Calculated properties

[scalar-relativistic ωB97M-V] Cu–Cu pair (neutral atoms, isolated), lowest-energy state found, classical scattering from the repulsive branch, as a function of c.m. collision energy (remark: not checked against measurements): elastic momentum-transfer cross section Q_m at 100 eV = 3.48 Å², elastic momentum-transfer cross section Q_m at 300 eV = 2.17 Å², elastic momentum-transfer cross section Q_m at 1000 eV = 1.14 Å², elastic momentum-transfer cross section Q_m at 3000 eV = 0.589 Å²
[harmonic transition-state theory on r²SCAN+rVV10//rev-vdW-DF2] the reaction Al(CH3CH(CH2)CH3)I2* → AlI2* + CH3CH(CH2)CH3* on Al-terminated Al3Ti(110) (remark: the same calculation in rev-vdW-DF2 missed its lab check on barriers; an adsorbate has partly split): log₁₀ of the forward rate constant k_f (s⁻¹) at 200 °C = 8.3, log₁₀ of the forward rate constant k_f (s⁻¹) at 300 °C = 9.0, log₁₀ of the forward rate constant k_f (s⁻¹) at 400 °C = 9.5
[HSE06] wurtzite GaN in P63mc, Au on Ga's site: nearest-neighbour Au–N distance, charge state +1 = 2.11 angstrom, off-center displacement of Au (charge state +1) = 0.02 angstrom, nearest-neighbour Au–N distance, charge state 0 = 2.10 angstrom, off-center displacement of Au (charge state 0) = 0.21 angstrom, nearest-neighbour Au–N distance, charge state -1 = 2.08 angstrom, off-center displacement of Au (charge state -1) = 0.33 angstrom
[transition-state theory on r²SCAN-D4//PBE0-D3(BJ)] gas-phase reaction MoCpMe(CO)3 + NH3 → MoMe(NH2)(CO)3 + CpH (remark: not checked against measurements; the barrier from the reactants' complex may be much higher): log10 of the effective first-order rate constant in s⁻¹ for 100 Pa of coreactant at 200 °C = -18.0, log10 of the effective first-order rate constant in s⁻¹ for 100 Pa of coreactant at 300 °C = -14.3, log10 of the effective first-order rate constant in s⁻¹ for 100 Pa of coreactant at 400 °C = -11.8
[rev-vdW-DF2//r²SCAN+rVV10] clean (100)-oriented TiN surface, reaction [C5H4N]* + Mo(NtBu)2(NMe2)2 → NMe2* + [C5H4N]Mo(NtBu)2(NMe2)* (Mo(NtBu)2(NMe2)2 = bis(tert-butylimido)bis(dimethylamido)molybdenum) at a full inhibitor layer of pyridine (bound by pyridine → C5H4N* + ½ H2; 4.5 per nm²), less one molecule per cell,, in-plane cell area 1.78 nm² (remark: not checked against measurements; from a constrained structure, not a true saddle): apparent barrier (transition state vs. separated reactants) = 3.70 eV, activation energy E_a referenced to the adsorbed state = 4.32 eV
[PBE0-D3(BJ)//ωB97X-D3(BJ)] appearance of I⁺ from gaseous MoCl₄I under electron impact (co-products: MoCl₄ + 2 e⁻) (remark: not checked against measurements; includes a large, rough spin-orbit shift): thermochemical threshold at 0 K = 11.05 eV
[r²SCAN] NiAl in Pm-3m, Pt on Al's site (remark: not checked against measurements): solution energy of Pt relative to bulk Pt and bulk Al = 0.76 eV
[transition-state theory on optB88-vdW//r²SCAN+rVV10] amorphous Al2O3 with 7.2 OH per nm², Mo(CO)6 adsorbed on a full inhibitor layer of 2,2,6,6-tetramethyl-3,5-heptanedione (enol) (bound by Hthd + OH* → C11H19O2* + H2O; 1.8 per nm²), 1.11 nm² cell (remark: not checked against measurements; one patch of a glass that a learned potential made; the slab has a lower form; with estimated vibrations): log10[k_des,mol (s⁻¹)] at 150 °C = 11.3, log10[k_des,mol (s⁻¹)] at 250 °C = 12.3, log10[k_des,mol (s⁻¹)] at 350 °C = 12.9
[ωB97X-D3(BJ)] gas-phase transition state leading from HfI₄ + SiCl(OSiH₃)₃ to HfClI₃ + SiI(OSiH₃)₃, singlet path; second reactant: a molecular model of a chloride; surface modeled: silica (remark: another of the model's groups binds in the highest saddle, which may lie too low): breaking Hf–I bond length = 2.89 angstrom, Mayer bond order of the scissile hafnium–iodine bond = 0.65, breaking Si–Cl bond length = 2.27 angstrom, Mayer bond order of the scissile silicon–chlorine bond = 0.74, forming Hf–Cl bond length = 2.63 angstrom, MBO of the forming Hf–Cl bond = 0.49
[binary-encounter-Bethe (BEB) theory on Hartree-Fock orbitals with an ωB97M-V threshold] gaseous Hf(NMe2)3(OEt), name: tris(dimethylamido)(ethoxo)hafnium (remark: not checked against measurements; Hartree-Fock's electronic state may differ from DFT's): total electron-impact ionization cross section at 50 eV = 31.6 Å², total electron-impact ionization cross section at 70 eV = 34.0 Å², total electron-impact ionization cross section at 100 eV = 33.4 Å², total electron-impact ionization cross section at 200 eV = 26.8 Å², total electron-impact ionization cross section at 500 eV = 15.9 Å², total electron-impact ionization cross section at 1000 eV = 9.66 Å²
[CCSD(T)//ωB97X-D3(BJ)] gas-phase dissociation SiMeCl2 → SiCl2 + CH3 (remark: not checked against measurements): dissociation energy at 0 K = 1.99 eV
[HSE06 + a hydrogenic model with r²SCAN's band mass] anatase titania, Pᵢ (remark: a lower state may be missing; an unsure finite-size correction; the host's gap is unsure; this method missed its lab check): transition level (+4/+5) above E_v = 3.57 eV, transition level (+4/+5) below E_c = 0.11 eV